DFT results

## amorphous InGaZnO4 (cooled at 3 K/ps), Zn atom (bonded to 4 O; 2.51 Å from the defect) at interstitial H (charge -1; as a hydroxyl; nearest metals Ga at 2.4 Å, Zn at 2.5 Å, Zn at 2.6 Å, In at 2.7 Å and In at 2.8 Å)
r²SCAN results
remark: such values missed their lab check; a learned potential made the glass; metals trap two of the electrons, and in HSE06 such forms are almost never as stable as charge +1; includes a lasting rearrangement of the glass
C_Q(⁶⁷Zn): 18.6 MHz
asymmetry η<sub>Q</sub> of the quadrupole coupling tensor: 0.74